Calculated properties

With r2SCAN+rVV10, we obtain for monoclinic Ca3V2O8(11-2) grown on tetragonal HfSiO4(101) a separation work of 1.75 J/m2, a d_min (film–substrate) of 2.05 Å and a dipole potential step across the interface of 0.869 eV.

With DFT (r2SCAN), we obtain for a-Al2O3 with a CdW metal gate (remark: a learned potential made the glass; this method failed a lab check: effective work function on HfO₂) a metal gate effective work function of 3.93 eV.

With r2SCAN+rVV10, we obtain for orthorhombic RuB2(110) grown on orthorhombic YGe(010) a separation work of 2.83 J/m2, a d_min (film–substrate) of 2.18 Å and a Φ(RuB2) − Φ(YGe) of 0.877 eV.

Calculations on I4/mmm Ca4Sb2O(001) on F-43m GaN(110) with r2SCAN+rVV10 yield a separation work of 1.60 J/m2, a d_min (film–substrate) of 2.30 Å and a dipole potential step across the interface of -0.784 eV.

With r2SCAN+rVV10 with HSE06 band edges, we obtain for the tetragonal Na2HgO2(001)/cubic Si(111) heterojunction, lattice match 3 a hole barrier from Na2HgO2 into Si of -0.170 eV and an electron barrier from Si into Na2HgO2 of 1.51 eV.

With r2SCAN+rVV10, we obtain for Pd(111) on a polar orthorhombic hafnia-structured ZrO2(100) substrate (remark: this method failed a lab check: a work of adhesion's change between two substrates) an ideal work of separation (W_sep) of 1.34 J/m2, a work of adhesion Wad (at most 2γ_metal) of 1.34 J/m2 and a Young contact angle θY of 107 °.

Calculations on the trigonal MgI2(0001)/cubic SrO(100) heterojunction with r2SCAN+rVV10 with HSE06 band edges yield a hole barrier from MgI2 into SrO of -2.01 eV and an electron barrier from SrO into MgI2 of -2.65 eV.

With r2SCAN+rVV10, we obtain for Pm-3m SrMg(111) on I41/amd BaCu2O2(100) (remark: this method failed a lab check: work of separation) a separation work of 1.38 J/m2.

Calculations on Fm-3m Cu(111) on P4/nbm BaAl2Te4(100) with r2SCAN+rVV10 (remark: this method failed a lab check: work of separation) yield a separation work of 0.717 J/m2.

Calculations on F-43m VFeSb(110) on P21/c TaON(111) with r2SCAN+rVV10 yield a separation work of 2.55 J/m2, a d_min (film–substrate) of 1.85 Å and a dipole potential step across the interface of -0.660 eV.

With r2SCAN+rVV10, we obtain for tetragonal BaTiO3(110) grown on orthorhombic GdScO3(001) a separation work of 2.78 J/m2 and a d_min (film–substrate) of 2.05 Å.

Calculations on Fm-3m YH2(111) on R-3m Bi2Te3(0001) with r2SCAN+rVV10 yield a d_min (film–substrate) of 2.94 Å and a dipole potential step across the interface of -2.11 eV.

Calculations on the trigonal BaMg2Bi2(0001)/GaSe(0001) (P-6m2) heterojunction with r2SCAN+rVV10 with HSE06 band edges yield a hole barrier from BaMg2Bi2 into GaSe of 1.86 eV and an electron barrier from GaSe into BaMg2Bi2 of 0.650 eV.

Calculations on P42/nmc HfO2(001) on P-3m1 Ge2Sb2Te5(0001), fit 2 with r2SCAN+rVV10 yield a separation work of 0.325 J/m2, a d_min (film–substrate) of 3.28 Å and a dipole potential step across the interface of 0.185 eV.

With r2SCAN+rVV10 with HSE06 band edges, we obtain for a film of cubic Cu(111) on orthorhombic La3TaO7(001), lattice match 2 (remark: this method failed a lab check: a barrier's change between two metals on one substrate) an n-type barrier height of 1.71 eV and a p-type barrier height of 3.22 eV.

With r2SCAN+rVV10, we obtain for cubic TiN(100) grown on cubic TaRuSb(100) a d_min (film–substrate) of 1.97 Å and a dipole potential step across the interface of -1.06 eV.

With DFT (r2SCAN), we obtain for tetragonal silver copper gallium selenide (AgCuGa2Se4) (I-4) a cell volume per atom of 23.3 Å3/atom.

Calculations on the orthorhombic Ge2ON2(110)/tetragonal Ca3BN3(110) heterojunction with r2SCAN+rVV10 with HSE06 band edges yield a hole barrier from Ge2ON2 into Ca3BN3 of -2.72 eV and an electron barrier from Ca3BN3 into Ge2ON2 of 0.448 eV.

With r2SCAN+rVV10, we obtain for P-4m2 AlGaAs2(100) [zincblende (110)] on Pca21 HfO2(110) a separation work of 1.36 J/m2, a d_min (film–substrate) of 1.78 Å and a dipole potential step across the interface of 2.01 eV.

Calculations on monolayer MoSe2 on In(101) with r2SCAN+rVV10 yield a work per unit area to rigidly separate the interface of 0.454 J/m2, a vertical separation dz at the interface of 3.23 Å, a contact work function of 3.92 eV and a ΔE_vac on adding the sheet of 0.262 eV.

Calculations on Ag(001) on CaF2(110) (fluorite structure) with r2SCAN+rVV10 (remark: this method failed a lab check: a work of adhesion's change between two substrates) yield an ideal work of separation (W_sep) of 0.490 J/m2, a work of adhesion Wad (at most 2γ_metal) of 0.489 J/m2 and a Young contact angle θY of 129 °.

With r2SCAN+rVV10, we obtain for R-3m Y2C(10-14) on P63/m Si3N4(10-10) a d_min (film–substrate) of 1.83 Å and a dipole potential step across the interface of -2.35 eV.

With r2SCAN+rVV10, we obtain for cubic LaMg3(110) grown on orthorhombic Ni3B(011) a separation work of 3.57 J/m2, a d_min (film–substrate) of 2.38 Å and a Φ(LaMg3) − Φ(Ni3B) of -1.32 eV.

With r2SCAN+rVV10 with HSE06 band edges, we obtain for a film of tetragonal SrGa4(112) on hexagonal MoTe2(0001) (remark: this method failed a lab check: a barrier's change between two metals on one substrate) an n-type barrier height of 0.256 eV and a p-type barrier height of 0.952 eV.